amorphous HfO2, reaction Hf-O + H2S → Hf-SH + H-O of one molecule with one Hf-O bond, at one 2.01 Å bond picked as typical, with the attacked Hf bonded to 5 O, and the leaving O to 3 Hf at angles of 104° and 137° to the bond | PBE0-D3(BJ) on r2SCAN+rVV10 geometries (remark: a learned potential made the glass) | theoretical Γ-point band gap of the cell before the molecule is introduced: 6.44 eV | theoretical supercell band gap at Γ with the unreacted molecule nearby: 5.59 eV
amorphous Si36O75H6 cell representing SiO2 with one OH per six silicon atoms, reaction Si-OH + HBr → Si-Br + H2O of one molecule with one Si-OH bond, reaction at Si in 4-fold O coordination, cleaving a representative 1.61 Å bond to O that links 1 H and 1 Si at an angle of 120° | PBE0-D3(BJ) on r2SCAN+rVV10 geometries (remark: the glass is a bond-switching model) | theoretical Γ-point band gap of the cell before the molecule is introduced: 8.18 eV | theoretical supercell band gap at Γ with the unreacted molecule nearby: 6.73 eV | theoretical Γ-point band gap of the product supercell: 7.40 eV
vitreous Ga2O3, reaction Ga-O + H2S → Ga-SH + H-O of one molecule with one Ga-O bond, for cleavage of one 1.91 Å bond selected for a low transition-state energy, where the attacked Ga has 5 O neighbors and the departing O has 3 Ga neighbors, with angles of 120° and 121° to the bond at that O | r2SCAN+rVV10 (remark: a learned potential made the glass) | theoretical Γ-point band gap of the cell before the molecule is introduced: 2.60 eV | theoretical supercell band gap at Γ with the unreacted molecule nearby: 2.13 eV
vitreous Hf2Si2O5N2, reaction Si-O + HBr → Si-Br + H-O of one molecule with one Si-O bond, for one 1.68 Å bond taken as typical, between an attacked Si with 2 O and 2 N nearest neighbours and a leaving O with 1 Si and 2 Hf at 92° and 127° to the bond | PBE0-D3(BJ) on r2SCAN+rVV10 geometries (remark: a learned potential made the glass; the molecule falls apart with no barrier; the attacked bond doesn't fully break) | theoretical Γ-point band gap of the product supercell: 4.79 eV
amorphous Y2Si2O7, reaction Si-O + HF → Si-F + H-O of one molecule with one Si-O bond, at one 1.65 Å bond picked for a low product, with the attacked Si bonded to 4 O, and the leaving O to 1 Si and 2 Y at angles of 92° and 122° to the bond | PBE0-D3(BJ) on r2SCAN+rVV10 geometries (remark: a learned potential made the glass; the molecule falls apart with no barrier) | theoretical Γ-point band gap of the product supercell: 6.67 eV
borophosphosilicate glass with three B and two P to 14 Si (modelled as Si28B6P4O75), reaction B-O + CH3OH → B-OCH3 + H-O of one molecule with one B-O bond, at one 1.36 Å bond picked as typical, with the attacked B bonded to 3 O, and the leaving O to 1 B and 1 Si at an angle of 139° to the bond | PBE0-D3(BJ) on r2SCAN+rVV10 geometries (remark: the glass is a bond-switching model) | theoretical Γ-point band gap of the cell before the molecule is introduced: 7.63 eV | theoretical supercell band gap at Γ with the unreacted molecule nearby: 7.78 eV | theoretical gamma-point energy gap of the simulation cell at the TS geometry: 7.32 eV | theoretical Γ-point band gap of the product supercell: 7.68 eV
Si40C44H60 model of a-SiC:H at 42 at% H, reaction Si-CH3 + CH3OH → Si-OCH3 + CH4 of one molecule with one Si-CH3 bond, at one 1.85 Å bond chosen for a low-lying TS, where the attacked Si has 4 C neighbors and the leaving C has 3 H and 1 Si, at 105°, 111° and 116° to the bond | PBE0-D3(BJ) on r2SCAN+rVV10 geometries (remark: the glass is a bond-switching model) | theoretical Γ-point band gap of the cell before the molecule is introduced: 4.57 eV | theoretical supercell band gap at Γ with the unreacted molecule nearby: 4.58 eV | theoretical gamma-point energy gap of the simulation cell at the TS geometry: 4.54 eV | theoretical Γ-point band gap of the product supercell: 4.56 eV
vitreous Si2N2O, reaction Si-O + H2S → Si-SH + H-O of one molecule with one Si-O bond, one bond selected for low TS and product energies, r = 1.63 Å, CN(attacked Si) = 3 O + 1 N, CN(leaving O) = 2 Si, angle at the leaving atom 120° | PBE0-D3(BJ) on r2SCAN+rVV10 geometries (remark: a learned potential made the glass) | theoretical Γ-point band gap of the cell before the molecule is introduced: 5.91 eV | theoretical supercell band gap at Γ with the unreacted molecule nearby: 5.95 eV